{"compound": "Ag4InSn3Sb4", "space_group": "Pm", "method": "GGA-PBEsol", "energy of mixing from AgInSb and AgSnSb in the Ima2 structure [meV/atom]": -1.005}